Simulation summary

We ran Boltzmann equation in r²SCAN on BaCF₂O₃Zn in #176 and found that its off-diagonal fraction κ_OD/κ_L at 300 K (BTE, r2SCAN) is 15.00 %, its max/min LTC anisotropy at 300 K (DFT-r2SCAN + BTE) is 1.09, its lowest principal lattice thermal conductivity at 300 K from the phonon Boltzmann equation with r2SCAN force constants is 1.82 W/(m K), its average relative linewidth ⟨Γ/ω⟩ at 300 K from the r2SCAN phonon Boltzmann equation is 4.20 % and its isotropic average of the lattice thermal conductivity at 300 K at the r2SCAN level is 1.87 W/(m K). When hexagonal GaO₃Y in #185 is calculated with r2SCAN meta-GGA, the κ_ph,a (300 K, r2SCAN BTE) is 9.53 W/(m K), the BTE-calculated b-direction phonon thermal conductivity κ_ph at 300 K in r2SCAN is 9.53 W/(m K), the lattice thermal conductivity κ_L in the c direction at 300 K from the phonon BTE with the r2SCAN functional is 14.66 W/(m K), the r2SCAN BTE mean free path Λ_50 at 50% thermal conductivity accumulation at 300 K is 101.9 nm, the direction-averaged phonon thermal conductivity of the isotopically pure crystal at 300 K from the Boltzmann transport equation with r2SCAN is 11.35 W/(m K) and the Γ_4ph/Γ_total of heat-carrying phonons at 300 K (r2SCAN, BTE) is 4.0 %. When F₄Ir in #43 is calculated with Boltzmann equation in r²SCAN, the off-diagonal fraction κ_OD/κ_L at 300 K (BTE, r2SCAN) is 4.35 % and the average relative linewidth ⟨Γ/ω⟩ at 300 K from the r2SCAN phonon Boltzmann equation is 2.50 %. When stannite Cu₂MgSe₄Sn is calculated with r2SCAN meta-GGA, the enthalpy of formation is -0.62 eV per atom. When CdInSbTe in #29 is calculated with r²SCAN+rVV10, the computed band gap E_g is 0.70 eV. We ran r2SCAN meta-GGA on Al₆MgO₁₀ in #8 and found that its volume is 9.3 Å^3/atom. We ran r2SCAN meta-GGA on V2IrC in P63/mmc and found that its enthalpy of formation is -0.62 eV per atom. When Ba₃In₂P₄ in #15 (temperature: 600, carriers: electrons, doping: 19) is calculated with strained cells' stresses (r²SCAN+rVV10), the longitudinal elastic constant supplied to AMSET is 78 GPa. When B₄CaFe₄ in #86 is calculated with r²SCAN+rVV10, the largest atomic magnetic moment is 1.79 μB, the volume magnetization μ_0M is 0.00 T, the absolute value of the spin polarization at E_F is 0.00 % and the FM stabilisation energy against the most favourable competing order is -97 meV per magnetic atom. We ran r2SCAN meta-GGA on Sr2Cu2HfSe5 in C2/m and found that its enthalpy of formation is -1.46 eV per atom. When F₂MnNiO₂ in #65 is calculated with r²SCAN+U, the enthalpy of formation is -1.97 eV per atom. When O₂TeY₂(100) in #15 is calculated with r2SCAN meta-GGA, the VBM depth below vacuum is 6.20 eV. When Ca₄FO₁₂P₃Sr in #173 is calculated with r2SCAN meta-GGA, the max. principal κ_L (300 K, BTE, r2SCAN) is 1.66 W/(m K). We ran r2SCAN meta-GGA on cubic CuIr₂S₄ and found that its net magnetization is 0.00 Bohr magnetons per atom. We ran r2SCAN meta-GGA on Sc2TeO6 in P212121 and found that its ρ_calc is 4.87 g/cm³, its E_compound − E_competing phases is 7 meV per atom and its atomisation energy per atom is 5.73 eV per atom. We ran Boltzmann equation in the hybrid HSE06, with Sr's mass set to 300 on O₉SrV₄ in #85 (temperature: 300, mass of: Sr, mass: 300.0) (remark: without scattering by spins) and found that its ⟨κ_l⟩ (300 K, BTE, HSE06, one element assigned a different mass) is 4.14 W/(m K), its lattice thermal conductivity along the most conductive direction at 300 K from the Boltzmann transport equation (HSE06, atomic mass of one element changed) is 5.06 W/(m K), its phonon thermal conductivity κ_ph in the lowest-κ direction at 300 K, from the Boltzmann equation with the HSE06 hybrid functional and a modified mass for one element is 2.30 W/(m K), its phonon thermal conductivity anisotropy (highest/lowest direction) at 300 K from the Boltzmann equation in HSE06, with mass substitution on one element is 2.20, its average κ_L without isotope scattering at 300 K (HSE06 BTE, one element's mass modified) is 4.20 W/(m K) and its κ_L along a at 300 K (HSE06 BTE, one element's mass changed) is 5.06 W/(m K).